Simulation summary

Calculations on triclinic Na7ZnAlSi3O12 (space group P1) with r2SCAN yield a density of 2.91 g/cc, an energy above the lowest-energy combination of other phases of 49 meV atom⁻¹ and a cohesive energy of 5.01 eV/atom.
Calculations on W18C18H (space group P-6m2) (no spin) with r2SCAN yield a density of 15.52 g/cc, a cohesive energy of 7.80 eV/atom and a DOS at E_F of 0.092 per eV per atom.
Calculations on rhombohedral AlRhO3 (space group R-3) with r2SCAN yield a density of 6.14 g/cc, an energy above the lowest-energy combination of other phases of 103 meV atom⁻¹ and a cohesive energy of 5.53 eV/atom.
Calculations on Zr3Tl2B4 (space group P-3m1) with r2SCAN yield a density of 8.97 g/cc, an energy above the lowest-energy combination of other phases of 86 meV atom⁻¹, a cohesive energy of 5.78 eV/atom and a DOS at E_F of 0.42 per eV per atom.
Calculations on rhombohedral CsNi3Ge2Si2 (space group R-3m) (no spin) with r2SCAN+rVV10 yield a density of 5.69 g/cc, a cohesive energy of 4.43 eV/atom and a DOS at E_F of 0.328 per eV per atom.
With rev-vdW-DF2, we obtain for SrH2S4 (space group P21/c) a density of 2.66 g/cc.
With r2SCAN, we obtain for orthorhombic CaRhAl (space group Pnma) a density of 4.87 g/cc, an energy above the lowest-energy combination of other phases of 73 meV atom⁻¹, a cohesive energy of 4.41 eV/atom and a DOS at E_F of 0.48 per eV per atom.
Calculations on triclinic Li18Cd11Sn10S38 (space group P1) with r2SCAN yield a density of 3.46 g/cc, an energy above the lowest-energy combination of other phases of 26 meV atom⁻¹ and a cohesive energy of 3.37 eV/atom.
With r2SCAN+rVV10, we obtain for monoclinic Ag2Nb3O7F3 (space group Cc) a density of 5.48 g/cc, an energy above the lowest-energy combination of other phases of 16 meV atom⁻¹ and a cohesive energy of 5.79 eV/atom.
Calculations on monoclinic Mg2RuCl6 (space group C2/m) with r2SCAN+rVV10 yield a density of 3.15 g/cc and a cohesive energy of 3.69 eV/atom.
Calculations on orthorhombic SrNiCu4 (space group Cmmm) with r2SCAN yield a density of 7.28 g/cc, a cohesive energy of 3.73 eV/atom and a DOS at E_F of 0.328 per eV per atom.
Calculations on monoclinic Ba2Cu2O3 (space group C2/m) with r2SCAN yield a density of 5.05 g/cc, an energy above the lowest-energy combination of other phases of 41 meV atom⁻¹ and a cohesive energy of 4.75 eV/atom.
With r2SCAN, we obtain for orthorhombic LiAlC (space group Fddd) a density of 2.46 g/cc, an energy above the lowest-energy combination of other phases of 46 meV atom⁻¹ and a cohesive energy of 4.45 eV/atom.
Calculations on cubic Rb2Ba2Te3 (space group I213) with r2SCAN+rVV10 yield a density of 4.76 g/cc, an energy above the lowest-energy combination of other phases of 38 meV atom⁻¹ and a cohesive energy of 3.63 eV/atom.
Calculations on monoclinic GaSi3C3N (space group Cm) with r2SCAN yield a density of 4.04 g/cc and a cohesive energy of 5.92 eV/atom.
Calculations on rhombohedral Ca3Ni2 (space group R-3) with r2SCAN yield a density of 3.21 g/cc, a cohesive energy of 3.13 eV/atom and a DOS at E_F of 0.47 per eV per atom.
With r2SCAN+rVV10, we obtain for monoclinic Tl2LaP2S7 (space group C2/m) a density of 4.59 g/cc, an energy above the lowest-energy combination of other phases of -1 meV atom⁻¹ and a cohesive energy of 4.06 eV/atom.
Calculations on tetragonal Ni5B3 (space group I4/mcm) with r2SCAN yield a density of 8.02 g/cc, an energy above the lowest-energy combination of other phases of 38 meV atom⁻¹, a cohesive energy of 5.48 eV/atom and a DOS at E_F of 0.45 per eV per atom.
With r2SCAN+rVV10, we obtain for tetragonal NaCu2SbSe4 (space group I-42m) a density of 4.92 g/cc, an energy above the lowest-energy combination of other phases of 80 meV atom⁻¹ and a cohesive energy of 3.26 eV/atom.
Calculations on Y6CdTcSi8O28 (space group P1) with r2SCAN yield a density of 4.26 g/cc, an energy above the lowest-energy combination of other phases of 40 meV atom⁻¹ and a cohesive energy of 6.56 eV/atom.
Calculations on tetragonal NaFe6Co8Sb2 (space group P4/mmm) with r2SCAN yield a density of 7.37 g/cc, an energy above the lowest-energy combination of other phases of 77 meV atom⁻¹, a cohesive energy of 4.38 eV/atom and a DOS at E_F of 0.27 per eV per atom.
Calculations on triclinic Zn23N16 (space group P1) with r2SCAN yield a density of 6.32 g/cc, a cohesive energy of 2.80 eV/atom and a DOS at E_F of 0.265 per eV per atom.
With r2SCAN+rVV10, we obtain for RbZnAlF6 (space group Imma) a density of 3.91 g/cc, an energy above the lowest-energy combination of other phases of 13 meV atom⁻¹ and a cohesive energy of 4.61 eV/atom.
With r2SCAN+U+rVV10, we obtain for rhombohedral NiV2F12 (space group R-3) a density of 3.65 g/cc and an energy above the lowest-energy combination of other phases of -20 meV atom⁻¹.